formula & symmetry & method & result \\
\hline
monoclinic MnPd₆Ag₃ & No. 11 & r2SCAN & field gradient Vzz (Mn) -0.80 ×10²¹ V/m²; field gradient's asymmetry (Mn) 0.22; quadrupole coupling size (Mn) 6.35 MHz; highest NQR line (Mn) 1.89 MHz \\
monoclinic KGdP₂O₇·2H₂O & No. 14 & r2SCAN & field gradient Vzz (K) -2.76 ×10²¹ V/m²; field gradient's asymmetry (K) 0.29; quadrupole coupling size (K) 4.03 MHz; highest NQR line (K) 2.04 MHz; field gradient Vzz (Gd) 7.43 ×10²¹ V/m²; field gradient's asymmetry (Gd) 0.32 \\
tetragonal Hf₂FeZn & No. 123 & r2SCAN & field gradient Vzz (Zn) 0.35 ×10²¹ V/m²; field gradient's asymmetry (Zn) 0.00; quadrupole coupling size (Zn) 1.05 MHz; highest NQR line (Zn) 0.314 MHz \\
orthorhombic Mg₅ZrZn₆ & No. 65 & r2SCAN & field gradient Vzz (Zr) 3.13 ×10²¹ V/m²; field gradient's asymmetry (Zr) 0.29; quadrupole coupling size (Zr) 13.3 MHz; highest NQR line (Zr) 3.93 MHz \\
orthorhombic BaCaF₅ & No. 47 & r2SCAN & field gradient Vzz (Ca) 1.28 ×10²¹ V/m²; field gradient's asymmetry (Ca) 0.30; quadrupole coupling size (Ca) 1.26 MHz; highest NQR line (Ca) 0.268 MHz \\
monoclinic NbRuTe₂ & No. 14 & r²SCAN+rVV10 & field gradient Vzz (Ru) 7.48 ×10²¹ V/m²; field gradient's asymmetry (Ru) 0.77; quadrupole coupling size (Ru) 83.2 MHz; highest NQR line (Ru) 22.8 MHz; field gradient Vzz (Nb) 12.4 ×10²¹ V/m²; field gradient's asymmetry (Nb) 0.56 \\
orthorhombic Fe₂NiPt₆ & No. 69 & r2SCAN & field gradient Vzz (Fe) -1.71 ×10²¹ V/m²; field gradient's asymmetry (Fe) 0.22; field gradient Vzz (Ni) 1.54 ×10²¹ V/m²; field gradient's asymmetry (Ni) 0.20; quadrupole coupling size (Ni) 6.02 MHz; highest NQR line (Ni) 3.03 MHz \\
tetragonal Ti₂IrAu & No. 123 & r2SCAN & field gradient Vzz (Ti) 1.68 ×10²¹ V/m²; field gradient's asymmetry (Ti) 0.00; quadrupole coupling size (Ti) 10.0 MHz; highest NQR line (Ti) 2.15 MHz \\
monoclinic Mg₈NiAg₂ & No. 12 & r2SCAN & field gradient Vzz (Ni) 1.07 ×10²¹ V/m²; field gradient's asymmetry (Ni) 0.88; quadrupole coupling size (Ni) 4.19 MHz; highest NQR line (Ni) 2.35 MHz; field gradient Vzz (Ag) 2.72 ×10²¹ V/m²; field gradient's asymmetry (Ag) 0.70 \\
hexagonal Ti₅Ga & No. 189 & r2SCAN & field gradient Vzz (Ga) -1.35 ×10²¹ V/m²; field gradient's asymmetry (Ga) 0.00; quadrupole coupling size (Ga) 5.56 MHz; highest NQR line (Ga) 2.78 MHz \\
orthorhombic LaMgSb₃ & No. 57 & r²SCAN+rVV10 & field gradient Vzz (La) -5.65 ×10²¹ V/m²; field gradient's asymmetry (La) 0.14; quadrupole coupling size (La) 28.1 MHz; highest NQR line (La) 6.01 MHz; field gradient Vzz (Mg) -0.37 ×10²¹ V/m²; field gradient's asymmetry (Mg) 0.84 \\
triclinic C₁₄H₂₄N₆Rb₂ & No. 2 & r²SCAN+rVV10 & field gradient Vzz (Rb) 4.03 ×10²¹ V/m²; field gradient's asymmetry (Rb) 0.54; quadrupole coupling size (Rb) 13.0 MHz; highest NQR line (Rb) 6.81 MHz \\